r2SCAN with semicore states run on amorphous oxide of In and Ga in the atomic ratio 1:2, Ga atom (bonded to 5 O at 1.86 to 2.05 Å), defect-free, quenched sample 5 (remark: such values missed their lab check; a learned potential made the glass) finished: nuclear quadrupole coupling constant C_Q of ⁷¹Ga = -21.6 MHz